First-principles data

Task: estimate the HSE06 result for niobium on the yttrium site (Nb_Y) in YAl3N4 (#8) (atomically ordered alloy, each species in equilibrium with its pure elemental phase) (remark: a hybrid suits this metal reservoir poorly; not checked against measurements).
Answer: formation energy for E_F in the middle of the band gap -0.13 eV, favored charge state for the Fermi level at the gap center 2 e, formation energy at the VBM for charge state +2 -3.86 eV, formation energy at the VBM for charge state +1 -1.25 eV and formation energy at the VBM for charge state 0 1.88 eV

Q: What does PBEsol on rescaled r2SCAN geometries give for O trapped at a vacancy of N in Nb4N3 (I4/mmm) (the lowest of the inequivalent N sites, O next to 6 Nb, including the vacancy's formation, O taken from O2 gas, removed N referred to the pure element) (remark: not checked against measurements)?
A: The E_sol (no ZPE) is -1.25 eV and the E_sol incl. r2SCAN ZPE is -1.22 eV.

Task: estimate the PBEsol on r2SCAN geometries result for an extra Zr atom in hydrogenated amorphous silicon carbonitride (SiCN:H) with 39% H (charge +3, Fermi level at mid-gap, mean over cells' lowest sites) (remark: not checked against measurements; the glass is a bond-switching model; the glass settled further in some cells).
Answer: E_sol (ref. bulk Zr) 4.40 eV and solution energy (atomic Zr reference) -2.39 eV

Q: What does r2SCAN-D4/SMD//B3LYP-D4 give for the aqueous cleavage of the Si-O bond of Si(CH2OH)(OH)2-OSiH3 (a cluster model of a low-k film or a silane's monolayer) by HF (3 further explicit waters, etchant at 1 mol/L, associative path) (remark: this method missed its lab check)?
A: The free energy of the pre-reaction complex with respect to the isolated reactants at 25 °C is 10.8 kJ/mol, the ΔG of TS1 for Si-F bond formation at 25 °C with respect to the separate reactants is 39.0 kJ/mol, the relative Gibbs energy of intermediate 1 (adduct, 25 °C, separated reactants = 0) is 29.0 kJ/mol, the Gibbs free energy of TS2 (2 H transfers) relative to the separated reactants at 25 °C is 28.9 kJ/mol, the Gibbs free energy of the second intermediate (adduct) relative to the separated reactants at 25 °C is 31.8 kJ/mol and the TS3 free energy vs. free reactants (Si-O bond rupture, 25 °C) is 37.1 kJ/mol.

Q: What does r2SCAN give for lanthanum on the silicon site (La_Si) in iridium monosilicide (#62) (remark: not checked against measurements; may not be converged with the cell's size)?
A: The La impurity formation energy, referenced to bulk La and bulk Si is 3.10 eV.

Q: What does rev-vdW-DF2 give for (CH3)3CNH2* dissociation to CH3C(CH2)(CH3)NH2* and H* on the Ru(0001) surface at a Cp precoverage of 1.9 nm⁻² (1.59 nm² surface supercell)?
A: The d(C–H) at the transition state for the bond being cleaved is 1.53 Å, the magnitude of the imaginary frequency at the transition state in the rigid-slab approximation is 990 cm⁻¹, the net adsorbate charge at the transition state from Bader analysis is -0.11 e and the ΔE_ZPE‡ for the forward reaction is -0.15 eV.

Q: What does r2SCAN+rVV10//rev-vdW-DF2 give for the W-precovered (18.5 atoms/nm²) Si termination of tetragonal WSi2(112) with one Cl adatom added (1.24 nm² surface supercell) (remark: the same calculation in rev-vdW-DF2 missed its lab check on clean surfaces; the layer is metastable)?
A: The ΔE_ads (negative for stable adsorption) is -5.31 eV and the change in E_ads with respect to the pristine surface (positive = less strongly bound) is -1.38 eV.

Q: What does r2SCAN+rVV10 give for the reaction Si-C + H2S → Si-SH + H-C of one molecule with one Si-C bond in organosilicate glass (SiCOH) with CH2 as a quarter of its bridges (modelled as Si32C16O48H32) (at one 1.84 Å bond picked as typical, with the attacked Si bonded to 3 O and 1 C, and the leaving C to 2 H and 2 Si at angles of 110°, 110° and 110° to the bond, in the product) (remark: the glass is a bond-switching model)?
A: The net Bader charge of the silicon atom under attack is 3.12 e, the Bader charge of the leaving carbon is -0.73 e, the Bader charge on the S atom of the molecule is -0.65 e and the Bader charge on the transferred H atom is 0.03 e.

Task: estimate the DD-r2SCAN result for Sr on Hf's site next to W on Hf's site in monoclinic HfO2 (P21/c) (in its lowest form at each charge) (remark: not checked against measurements).
Answer: E(1−/0) - E_VBM 3.69 eV, pressure coefficient of ε(0/-1) − E_V 7 meV/GPa and pressure derivative of the (0/-1) level depth below the conduction-band minimum 1 meV/GPa

Q: What does PBEsol at r2SCAN's lattice give for the hydrogen interstitial paired with the hydrogen interstitial (H_i–H_i) in hexagonal lanthanum(III) oxide (#164) (charge 0, C2h symmetry, local vibrational mode: the highest of 4, mainly a stretch of H-H)?
A: The harmonic wavenumber is 3906 cm⁻¹.

Q: What does r2SCAN give for B on C's site next to a vacancy of Si in 4H-SiC (P63mc) (on the hexagonal site of Si and the quasi-cubic site of C, net spin 0 μB at charge +3 and 1 μB at charge +2) (remark: it has rearranged away from the named sites; the spin is unsure; may be a broken-symmetry spin state; one charge is never the lowest (negative U))?
A: The generalised configuration coordinate offset ΔQ between the +3 and +2 charge states is 0.79 amu^½ Å and the ΔR_max between charge states +3 and +2 is 0.11 Å.

Task: estimate the DD-PBE0 on HSE06 geometries result for sulfur on the nitrogen site paired with lithium on the gallium site (S_N–Li_Ga) in wurtzite gallium mononitride (#186) (charge state 0, total spin 1/2, point group approx. Cs).
Answer: sum of Ga atomic spin populations -0.01 electrons, sum of Li atomic spin populations 0.03 electrons, sum of N atomic spin populations 0.95 electrons and sum of S atomic spin populations 0.03 electrons